First-principles data

AlBNAs in R3m was studied in PET-OMat-S (machine-learned potential), where its bulk elastic modulus equals 142 GPa.
In2GaAlSb4 in P-42m was studied in MACE-MPA-0 (machine-learned potential), where its bulk elastic modulus equals 46 GPa.
Co4HfZrSi4 in Cmmm was studied in PET-OMat-S (machine-learned potential), where its bulk elastic modulus equals 180 GPa.
Within PET-MAD-S 1.6 (machine-learned potential), In2AlP2Sb in I-4m2 is found to have a bulk elastic modulus of 61 GPa.